SiO2 on 4H-SiC(0001) and (000-1), C atom (bonded to 3 C at 1.55 to 1.57 Å; 0.5 Å from the defect's centre; 6.6 Å into the 4H-SiC from the interface at the C face (000-1) of 4H-SiC) at a Si vacancy (charge +1; spin moment 1 μB; 6.4 Å into the 4H-SiC from the interface at the C face (000-1) of 4H-SiC) in a stack; r2SCAN ΔSCF on HSE06 geometries (remark: atoms' shifts narrowly missed their lab check; one small model of the interface; the mean of any spin-split line; atoms move off their sites); C 1s CLS vs. the same atom with the defect absent 2.60 eV
a-In2O3, O atom (neighbours In at 2.16 Å (which has 6 O), In at 2.19 Å (6 O), In at 2.19 Å (4 O), In at 2.35 Å (6 O); 2.59 Å from the defect) at interstitial H (charge -1; as H on metal; nearest metals In at 1.9 Å, In at 2.7 Å, In at 2.9 Å, In at 3.1 Å and In at 3.2 Å); LAK ΔSCF on r2SCAN geometries (remark: not checked against measurements; a learned potential made the glass; usually not the lowest form at this charge; without the cell's charged background, about 0.2 eV higher per unit of positive charge); O 1s chemical shift in binding energy, referenced to the average of all O sites in the defect-free film -0.08 eV
clean Mo(110), band of the in-plane vibration of H bonded to three Mo (mixed with the up-and-down vibration of H bonded to three Mo; the 3rd highest in wavenumber of 3 such; 2 modes per cell) at the reacting site after the step SiH3* → SiH2* + H* (earlier: SiH4 dissociates at its bond to H), A_cell = 1.1 nm²; DFT-PBEsol (remark: such values missed their lab check in r2SCAN+rVV10; the product may have lower forms); intensity-weighted average harmonic wavenumber 796 cm⁻¹
wurtzite Al0.67Sc0.33N with Ca on 2.08% of the cation sites and Si on 2.08% of the cation sites, stress-free, one quasi-random Al30Sc16SiCaN48 cell, uniform polarization reversal through the layered hexagonal structure; DFT-PBEsol (remark: the same calculation in r2SCAN+rVV10 missed its lab check; real films switch at far lower fields); theoretical intrinsic coercivity from the steepest slope of the polarization-reversal path, forward 9.6 MV/cm; intrinsic coercive field from the maximum slope of the switching path, backward 9.5 MV/cm
Si-Si bond oxidation of SiH3-SiH3 (silicon cluster model) by HO2⁻ in aqueous solution, no additional explicit water molecules, 1 M etchant, stepwise oxidation; ωB97M-V/C-PCM//B3LYP-D4 (remark: this method missed its lab check; with so few waters the separated reactants lie too high, so the etchant seems too reactive); Gibbs free energy of the product complex relative to the separated reactants at 25 °C -544.3 kJ mol⁻¹
Ge(OH)F2-SiH3 + HO2⁻ reaction in aqueous solution (Ge–Si bond oxidation, SiGe cluster model), reactants plus 3 explicit H2O, etchant conc. 1 M, multistep oxidative route; LC-ωPBE-D3(BJ)/SMD//B3LYP-D4 (remark: this method missed its lab check; the change with temperature is unreliable; ωB97M-V's barriers for Ge and SiGe are far above those from measured etch rates); base-10 logarithm of the per-bond Eyring rate in s⁻¹ at 80 °C and an etchant concentration of 1 mol L⁻¹ -1.6
Al1 C1 Ta2 (P63/mmc), Ge diffusing by the vacancy mechanism, occupying the Al lattice site, associated with a missing Al atom; DFT-r2SCAN; local magnetic moment on Ge in the most stable configuration 0 Bohr magnetons; relaxation volume Ω_rel of the lowest-energy state -2.8 Å³; shortest Ge-Ta distance in the lowest-energy state 2.74 Å; shortest Ge-Al distance in the lowest-energy state 3.01 Å
OH/H-terminated Ge(100)-(2×1) (one of each per dimer, all OH on the same side of the dimer row), Si atom (in Cl5Si2; bonded to 2 Cl and Si, and to O of the surface) of the adsorbed product of the step O-H* + Si2Cl6 → O-Si(SiCl3)Cl2* + HCl (SiCl3 = trichlorosilyl), coverage = 0.78/nm2; HSE06 ΔSCF on r2SCAN+rVV10 geometries (remark: not checked against measurements; the product may have lower forms); ΔBE(Si 2p3/2) vs. Si bonded to 3 Cl and Si in Si2Cl6(g) -1.91 eV
the first transition state in the aqueous cleavage of the Mo-O bond of MoO2(OH)-OMoO2OH (a cluster model of MoO3) by HF2⁻, 6 further explicit waters, etchant at 1 mol/L, a path on which the metal first binds the new group; at this point: Mo-F forms; B3LYP-D4/C-PCM; Mo–O_LG distance (LG: leaving group) 1.806 Å; magnitude of the imaginary vibrational frequency 90 cm⁻¹; r(Mo–F, forming) 2.841 Å; ∠(forming bond, bond to LG) 76 degrees
near-surface O diffusion into the Si-terminated ZrSi2(021) slab, b > a > c, O adlayer at 4.9 atoms nm⁻², 3 per cell, its weakest-bound atom from the most stable surface site to the most stable site no deeper than 2.58 Å, other adatoms left on the surface; rev-vdW-DF2 (remark: not checked against measurements); zero-point-exclusive overall barrier height 1.71 eV; zero-point vibrational energy (ZPVE) correction to the barrier height -0.03 eV; prefactor of the rate constant at 300 °C 6.4e+12 s⁻¹
hexagonal lanthanum oxide (P-3m1), Zr–vacancy defect pair (Zr_La–V_O), charge -2, spin 3/2, on the O site with 4 La at a mean 2.39 Å, about C3v symmetry, nucleus: O with 1 Zr at 2.06 Å and 3 La at 2.41 to 2.61 Å, 2.61 Å from the atom with the most spin, mean of 3 alike; PBEsol on HSE06 geometries; isotropic ¹⁷O hyperfine constant A_iso -0.22 MHz; ¹⁷O anisotropic HFCC A_aniso (A∥ = A_iso + 2A_aniso) 1.02 MHz; e²qQ/h for ¹⁷O -1.33 MHz; spin density integrated over the atom's Voronoi cell 0.102 electrons
reaction Al(CH3)2Cl* → Al(CH3)Cl* + CH3* on Al/Ni-terminated NiAl(110) precovered with 1.2 iPr-dad per nm², 1.64 nm² cell, iPr-dad: 1,4-diisopropyl-1,4-diazabutadiene; r2SCAN+rVV10//rev-vdW-DF2 (remark: the same calculation in rev-vdW-DF2 missed its lab check on clean surfaces' barriers; the clean surface's cell may differ in width); difference in gas-referenced transition-state energy between the covered and clean surfaces (covered − clean) -0.13 eV
(0001)-oriented beta-Si3N4 with surface concentrations of 6.0 NH2/nm2 and 6.0 NH/nm2, reaction N-InMe2* + N2H4 → N-InMe(NHNH2)* + CH4 (co-reactant's ligand exchange; following N-H* + InMe3 → N-InMe2* + CH4; the grafted In is bonded to one N and two NH2 of the surface), lateral cell size 1.50 nm²; r2SCAN+rVV10; highest occupied level of the slab relative to the vacuum level after the reaction and removal of any gaseous product -4.62 eV; energy of the slab's lowest unoccupied state relative to the vacuum level after reaction and removal of any gas-phase product -1.08 eV; shift in the cell's dipole toward the vacuum after the step and purge of any gaseous product, referenced to the pre-step surface -0.16 e Å
(2×1)-reconstructed Si(001) with all other surface sites left bare, band of the bend of GeH bonded to three Si (2 modes per cell) at the reacting site before the step Cl* + H* → HCl(g) (at the two atoms of one dimer (Si-Cl and Ge-H)), A_cell = 2.4 nm²; r2SCAN+rVV10; harmonic vibrational frequency for an electric field normal to the surface 563 cm⁻¹; harmonic wavenumber ν̃ probed by an in-plane electric field 557 cm⁻¹
monoclinic HfO2 (P21/c), Si on Hf's site next to a vacancy of O, on the O site with 3 Hf neighbours at a mean 2.08 Å, net spin 0 μB at charge +2 and 1 μB at charge +1; DD-r2SCAN (remark: one charge is never the lowest (negative U)); offset ΔQ of the potential energy curve minima for charge states +2 and +1 4.93 amu^½ Å; max. atomic displacement, +2/+1 0.42 Å
Ag (silver) (Fm-3m), Cl interstitial (Cl_i), at 1 bar Cl2, assuming no compound formation; DFT-r2SCAN (remark: not checked against measurements); log10 of the equilibrium concentration of dissolved Cl in atoms per host atom at 100 °C -32.4; log10 of the equilibrium concentration of dissolved Cl in atoms per host atom at 400 °C -19.9; log10 of the equilibrium concentration of dissolved Cl in atoms per host atom at 800 °C -14.1
SiH2Cl2* → SiHCl2* + H* on W-precovered, Si-terminated tetragonal WSi2(112) (18.5 W/nm²), lateral cell area: 1.24 nm²; harmonic transition-state theory on RPBE//rev-vdW-DF2 (remark: the surface itself rearranges; an adsorbed state may be short-lived; it may split as it lands; the layer is metastable; only an estimate, as no saddle converged; may be too fast, as any rise to the separated fragments isn't counted; a reactant or product has no intact minimum; further bonds break past the saddle); log10 k_f(200 °C) in s⁻¹ 12.7; log10 k_f(300 °C) in s⁻¹ 12.9; log10 k_f(400 °C) in s⁻¹ 13.0
a-InGaZnO (In:Ga:Zn = 5:1:3), Zn atom (neighbours O at 1.99, 2.01, 2.08, 2.11 and 2.20 Å; nearest metal Zn at 2.86 Å), pristine, quenched model 5; LAK ΔSCF on r2SCAN geometries (remark: not checked against measurements; a learned potential made the glass); Zn 2p chemical shift in binding energy, referenced to the average of all Zn sites in the defect-free film -0.12 eV
Al7 In1 N8 (Cm), Pt substitutional on In (Pt_In), ordered alloy; r2SCAN with HSE06 band edges (remark: such peaks were too low in GaN); peak emission energy E_em for electron capture at charge +1 (if radiative) 2.29 eV
gaseous TaCl5(thf), name: pentachloro(tetrahydrofuran)tantalum; G0W0@ωB97X-D3(BJ)//ωB97X-D3(BJ) (remark: not checked against measurements); ionization energy of occupied level 7, counted from the highest, degenerate levels grouped 13.0 eV; ionization energy of occupied level 8, counted from the highest, degenerate levels grouped 13.1 eV; ionization energy of occupied level 9, counted from the highest, degenerate levels grouped 13.2 eV; ionization energy of occupied level 10, counted from the highest, degenerate levels grouped 13.5 eV; ionization energy of occupied level 11, counted from the highest, degenerate levels grouped 13.8 eV; ionization energy of occupied level 12, counted from the highest, degenerate levels grouped 13.8 eV
3C-silicon carbide (F-43m), Pb substitutional on C (Pb_C), net charge: +3, unpaired electrons: 3, free-carrier scattering omitted; r2SCAN + T-matrix and Boltzmann transport (remark: this method missed its lab check on dopants that give free carriers; the defect's scattering is probably a little low; leaves out scattering by the defect's spin or reorientation); critical defect density n_c for a 10% loss of lattice thermal conductivity (LTC) at 300 K 2.4e+18 cm^-3; critical defect density n_c for a 50% loss of lattice thermal conductivity (LTC) at 300 K 3.3e+19 cm^-3
wet-etch step cleaving the Ge-H bond of GeH2(SiH3)-H (SiGe cluster model) with HF and H3O⁺ in water, with 3 extra waters treated explicitly, 1 mol L⁻¹ preassembled etchant, direct pathway involving no adduct; ωB97M-V/C-PCM//B3LYP-D4 (remark: this method missed its lab check; ωB97M-V's barriers for Ge and SiGe are far above those from measured etch rates); ΔG‡ at 25 °C (maximum rise in G from the reactants or any prior minimum) 142.9 kJ mol⁻¹; log10 of the Eyring rate constant per bond (s⁻¹) at 25 °C and 1 M preassociated etchant -12.2
amorphous Ga-Zn oxide (Ga:Zn = 1:2), Zn atom (bonded to 4 O; 3.82 Å from the defect) at an O vacancy holding two H (charge +2; as one H on metal and a hydroxyl; the missing O was bonded to 1 Ga and 3 Zn; nearest metals Zn at 1.7 Å, Zn at 2.0 Å, Zn at 2.9 Å, Ga at 3.0 Å and Zn at 3.1 Å); HSE06 on r2SCAN geometries (remark: such values missed their lab check; a learned potential made the glass; includes a lasting rearrangement of the glass); zinc-67 quadrupolar coupling C_Q 11.9 MHz
GeSe (amorphous), reaction Ge-Ge + HF → Ge-F + H-Ge of one molecule with one Ge-Ge bond, at one 2.5 Å bond picked for a low product, with the attacked Ge bonded to 3 Se and 1 Ge, and the leaving Ge to 4 Ge at angles of 82°, 107° and 112° to the bond; transition-state theory on r2SCAN+rVV10 (remark: not checked against measurements; a learned potential made the glass; no tunnelling or back reaction); log10(A/s⁻¹) at 900 °C (ZPE term included in A) 13.5
Al1 Ga3 P4 (P-43m), Sn substitutional on Al (Sn_Al), ordered alloy; r2SCAN with HSE06 band edges (remark: a further charge may be stable; this method missed its lab check); most positive stable charge 1 e; q_min (lowest stable charge state) 0.00 e
wurtzite ZnO (P63mc), N on O's site next to Na on Zn's site, charge +2, spin 1, about C1 symmetry, nucleus: O with 4 Zn at 1.93 to 1.98 Å, 2.99 Å from the atom with the most spin; PBEsol on HSE06 geometries; isotropic ¹⁷O hyperfine constant A_iso -3.83 MHz; ¹⁷O anisotropic HFCC A_aniso (A∥ = A_iso + 2A_aniso) -1.74 MHz; e²qQ/h for ¹⁷O -0.58 MHz; spin density integrated over the atom's Voronoi cell 0.020 electrons
RuSi (ruthenium monosilicide) (Pm-3m), Al substitutional on Ru (Al_Ru); optB86b-vdW on r2SCAN geometries (remark: not checked against measurements; may not be converged with the cell's size); Al impurity formation energy, referenced to bulk Al and bulk Ru 2.92 eV
Ta2C (P-3m1), La migration by the vacancy mechanism, on Ta's site, paired with a vacancy of Ta; RPBE on r2SCAN geometries (remark: not checked against measurements); vacancy–solute binding energy, positive for attraction 2.68 eV
α-cristobalite SiO2(101) with a single-silanol density of 4.9 nm⁻², band of the bend of OH bonded to Si (mixed with the motion of the slab's own bonds; the lower in wavenumber of 2 such; one mode per cell) at the reacting site after the step O-HfCl3* + N2H4 → O-HfCl2(NHNH2)* + HCl (earlier: HfCl4 binds at O-H and loses Cl as HCl), A_cell = 1.6 nm²; DFT-PBEsol (remark: not checked against measurements; another conformer than in r2SCAN+rVV10; the product may have lower forms; less sure, as it couples to atoms that were held; rough, from few k-points); integrated IR absorption intensity per cell, summed over both in-plane polarisations 6.0 km/mol
amorphous Si2N2O with 1.7 NH2, 3.4 OH and 3.4 NH per nm², etch step (*O)2Si(OH)2 + H2O(g) → (*O)Si(OH)3 + *OH (H2O breaking the Si-O back bond, with a neighbouring group of the surface as the proton's relay; once the site has reacted with 1 H2O), at the Si that starts bonded to O at 1.60, O at 1.63, O at 1.63 and O at 1.63 Å, whose 1.63 Å bond breaks, 1.18 nm² cell; rev-vdW-DF2//r2SCAN+rVV10 (remark: not checked against measurements; one patch of a glass that a learned potential made; one site of one small amorphous model; the surface is metastable, as it has a lower form); E_ads of the reactant (negative if bound) -0.77 eV; reaction energy at the most favourable site found (product relative to separated reactants) -1.06 eV
surface decomposition of SiBrCl* to SiCl* + Br* on the Si termination of Mo5Si3(110); rev-vdW-DF2; d(Si–Br) at the transition state for the bond being cleaved 2.73 Å; TS imaginary mode frequency with a frozen slab (absolute value) 97 cm⁻¹; transition-state net Bader charge of the adsorbate -0.42 e; E_ZPE(TS) − E_ZPE(IS) -0.02 eV
Co substituting for Rh at the coincidence interface of RhAl(110) with O-terminated α-quartz SiO2(0001), substituting on the most open Rh site, one solute atom per 1.25 nm², matched at 10:6 surface cells, rotated by 0°, SiO2 strained by 0.9% and -1.1%; DFT-r2SCAN (remark: not checked against measurements; an idealized interface, with no sites tried inside the SiO2; the partner has distorted); energy of the segregated solute minus that of the solute on a substitutional site in bulk RhAl -1.75 eV